Task: estimate the MACE-MPA-0 (machine-learned potential) result for Ga₃As₂N in I4̄m2 (remark: doubtful: the cell and its end members may not have kept one structure).
Answer: ΔE_mix vs. F4̄3m GaN and F4̄3m GaAs 230.1 meV per atom